Simulation summary

With LDA, we obtain for rhombohedral Pb3MgS2Se2 (R-3m, No. 166) a heat of formation of -0.74 eV/atom.
Calculations on hexagonal BaGeSb (P-6m2, No. 187) with r2SCAN yield a cell volume per atom of 33.2 Å³/atom.
With MACE-MPA-0 (machine-learned potential), we obtain for tetragonal Ti4WRu3 (P4/mmm, No. 123) (remark: without LO-TO splitting) a highest Γ-point phonon frequency of 329 cm-1.
Calculations on triclinic Ag2Al2Se2TeS (P1, No. 1) (under 6 GPa) with MACE-MPA-0 (machine-learned potential) yield a cell volume per atom of 22.9 Å³/atom.
Calculations on orthorhombic LiAgCu (Imm2, No. 44) with HSE06 (remark: without LO-TO splitting) yield a highest Γ-point phonon frequency of 347 cm-1.
Calculations on rhombohedral TlFeB2O6 (R-3, No. 148) (constrained to the InFeB2O6 lattice) with PET-OMat-S (machine-learned potential) yield a lowest Γ-point phonon frequency excluding acoustic modes (imaginary reported as negative) of 137.0 cm-1.
Calculations on trigonal SnCSi (P-3m1, No. 164) with PBEsol yield a cell volume per atom of 17.2 Å³/atom.
With PBEsol, we obtain for Ir4Ru (I4/m) a theoretical band gap of 0.00 eV.
With PBEsol, we obtain for trigonal SnC (tin carbide) (P3m1, No. 156) a lowest Γ-point phonon frequency excluding acoustic modes (imaginary reported as negative) of 36.64 cm-1.
With r2SCAN, we obtain for tetragonal NiAu2In (P4/mmm, No. 123) (constrained to the PdAu2In lattice) an intraband plasma energy for polarisation parallel to the c axis of 5.197 eV, a direction-averaged ρλ of 10.85 10⁻¹⁶ Ω m², a ρ0λ within the basal plane of 10.20 10⁻¹⁶ Ω m² and a c-axis resistivity–mean free path product of 12.44 10⁻¹⁶ Ω m².
With r2SCAN, we obtain for rhombohedral Ga3Al3B2P8 (R3m, No. 160) a cell parameter a of 3.711 Å, a unit cell dimension c of 73.41 Å, a theoretical density of 3.183 g cm⁻³ and an average nearest-neighbor distance of 2.218 Å.
Calculations on tetragonal KSr2Nb3O10 (P4/mmm, No. 123) with r2SCAN+D3(BJ)-ATM (remark: doubtful) yield a harmonic mean of the directional hole effective masses of 2.187 m_0.
Calculations on hexagonal BaZnGe (P63/mmc, No. 194) with optB88-vdW yield a theoretical band gap of 0.00 eV.
With HSE06, we obtain for Sc2In2BN5 (R3m) a lowest Γ-point phonon frequency excluding acoustic modes (imaginary reported as negative) of -601.1 cm-1.
Calculations on orthorhombic TiTaAl4 (Amm2, No. 38) with HSE12 yield a DOS within ~0.2 eV of EF of 0.300 states/eV per atom.
With TPSS, we obtain for rhombohedral MgLaAg2 (R-3m, No. 166) a DOS within ~0.2 eV of EF of 0.805 states/eV per atom and an average band velocity magnitude at EF of 4.403 10⁵ m/s.